First-principles data

According to PBE0-D3(BJ)//ωB97X-D3(BJ), electron-impact ion-pair formation from gas-phase ICN giving N⁺ and CI⁻ (parent molecule: cyanogen iodide) (remark: not checked against measurements) has a thermodynamic threshold (T = 0 K) of 21.11 eV. At the r2SCAN-D4//ωB97X-D3(BJ) level, the gas-phase dissociative ionization e⁻ + i-C3F7OCH3 → CH3OC(CF3)2 + F⁺ + 2 e⁻ (parent molecule: heptafluoroisopropyl methyl ether) shows a thermodynamic threshold (T = 0 K) of 22.10 eV. According to ωB97M-V//ωB97X-D3(BJ), the gas-phase dissociative electron attachment e⁻ + SiMeCl3 → SiCl3 + CH3⁻ (remark: not checked against measurements) has a thermodynamic threshold (T = 0 K) of 4.03 eV. According to ωB97M-V//ωB97X-D3(BJ), the reaction SiHBr2(g) + e⁻ → SiHBr⁺(g) + Br⁻(g) + e⁻ (remark: not checked against measurements) has a thermodynamic threshold (T = 0 K) of 8.25 eV. According to CCSD(T)//ωB97X-D3(BJ), the gas-phase dissociative ionization e⁻ + tBuCOOH → tBu + HOCO⁺ + 2 e⁻ (parent molecule: pivalic acid) has a thermodynamic threshold (T = 0 K) of 11.91 eV. According to r2SCAN-D4//ωB97X-D3(BJ), the gas-phase dissociative electron attachment e⁻ + TiCl4(CO) → TiCl3(CO)⁻ + Cl (remark: not checked against measurements) has a thermodynamic threshold (T = 0 K) of 0.67 eV. According to CCSD(T)//ωB97X-D3(BJ), the reaction BCl2(NH2)(g) + e⁻ → BCl(NH2)⁺(g) + Cl⁻(g) + e⁻ (remark: not checked against measurements) has a thermodynamic threshold (T = 0 K) of 8.48 eV. According to r2SCAN-D4//ωB97X-D3(BJ), the gas-phase dissociative ionization e⁻ + NbEtCl4 → NbEtCl3⁺ + Cl + 2 e⁻ (remark: not checked against measurements) has a thermodynamic threshold (T = 0 K) of 10.44 eV. At the r2SCAN-D4//ωB97X-D3(BJ) level, the gas-phase dissociative electron attachment e⁻ + WMe4 → WMe3 + CH3⁻ (remark: not checked against measurements) shows a thermodynamic threshold (T = 0 K) of 3.01 eV. At the ωB97M-V//ωB97X-D3(BJ) level, the gas-phase dissociative electron attachment e⁻ + SiHMe2Cl → SiMe2Cl⁻ + H (remark: not checked against measurements) shows a thermodynamic threshold (T = 0 K) of 2.41 eV. According to PBE0-D3(BJ)//ωB97X-D3(BJ), the gas-phase dissociative electron attachment e⁻ + GeEt3Cl → GeEt2Cl + C2H5⁻ (remark: not checked against measurements) has a thermodynamic threshold (T = 0 K) of 3.51 eV. According to B2GP-PLYP-D3(BJ)//ωB97X-D3(BJ), the gas-phase ion-pair formation e⁻ + AsH2Me → AsHMe⁺ + H⁻ + e⁻ (remark: not checked against measurements) has a thermodynamic threshold (T = 0 K) of 10.97 eV. At the CCSD(T)//ωB97X-D3(BJ) level, the dissociative (e,2e) ionization of gas-phase V(OH) to OH⁺ and neutral V (remark: not checked against measurements; a ground state's spin is unsure) shows a thermodynamic threshold (T = 0 K) of 17.29 eV. According to r2SCAN-D4//ωB97X-D3(BJ), H atom elimination from PH2(NCO) upon gas-phase electron capture to leave the PH(NCO)⁻ anion (remark: not checked against measurements) has a thermodynamic threshold (T = 0 K) of 1.67 eV. At the r2SCAN-D4//ωB97X-D3(BJ) level, the gas-phase dissociative electron attachment e⁻ + SiH2(nBu) → SiH(nBu)⁻ + H (remark: not checked against measurements) shows a thermodynamic threshold (T = 0 K) of 2.09 eV. At the r2SCAN-D4//ωB97X-D3(BJ) level, the gas-phase dissociative electron attachment e⁻ + ZrCpBr3 → ZrCpBr2⁻ + Br (remark: not checked against measurements; a ground state's spin is unsure) shows a thermodynamic threshold (T = 0 K) of 2.93 eV. According to ωB97M-V//ωB97X-D3(BJ), the process GeF2Cl(g) + e⁻ → GeF2(g) + Cl⁺(g) + 2e⁻ (remark: not checked against measurements) has a thermodynamic threshold (T = 0 K) of 14.54 eV. At the r2SCAN-D4//ωB97X-D3(BJ) level, the process V(O)H3(g) + e⁻ → VH3(g) + O⁺(g) + 2e⁻ (remark: not checked against measurements) shows a thermodynamic threshold (T = 0 K) of 20.28 eV. At the ωB97M-V//ωB97X-D3(BJ) level, the gas-phase dissociative ionization e⁻ + WO2Cl → WO2⁺ + Cl + 2 e⁻ (remark: not checked against measurements) shows a thermodynamic threshold (T = 0 K) of 13.68 eV. According to B2GP-PLYP-D3(BJ)//ωB97X-D3(BJ), dissociative electron attachment to gas-phase RhOF yielding F⁻ and RhO (remark: not checked against measurements) has a thermodynamic threshold (T = 0 K) of 0.62 eV. According to r2SCAN-D4//ωB97X-D3(BJ), the gas-phase dissociative ionization e⁻ + ZnH(OtBu) → ZnH + OtBu⁺ (rearranged) + 2 e⁻ (remark: not checked against measurements) has a thermodynamic threshold (T = 0 K) of 9.58 eV. At the ωB97M-V//ωB97X-D3(BJ) level, the gas-phase dissociative ionization e⁻ + AlCpCl → AlCl + Cp⁺ + 2 e⁻ (remark: not checked against measurements) shows a thermodynamic threshold (T = 0 K) of 9.77 eV. According to B2GP-PLYP-D3(BJ)//ωB97X-D3(BJ), the gas-phase dissociative ionization e⁻ + GaBr3(SMe2) → GaBr3⁺ + Me2S + 2 e⁻ (remark: not checked against measurements) has a thermodynamic threshold (T = 0 K) of 11.54 eV. At the PBE0-D3(BJ)//ωB97X-D3(BJ) level, the gas-phase dissociative ionization e⁻ + PtBr2(CO)2 → PtBr(CO)2⁺ + Br + 2 e⁻ (remark: not checked against measurements) shows a thermodynamic threshold (T = 0 K) of 11.22 eV.